Computed values

According to HSE06 + SOC, a Ge0.9375Si0.0625/Ge0.5Si0.5 heterostructure, (001) orientation, at the in-plane lattice constant of Ge has an electron barrier from Ge0.9375Si0.0625 into Ge0.5Si0.5 of -0.341 eV, a hole barrier from Ge0.9375Si0.0625 into Ge0.5Si0.5 of 0.248 eV, a theoretical E_g(Ge0.9375Si0.0625) of 0.760 eV and a theoretical E_g(Ge0.5Si0.5) of 0.668 eV.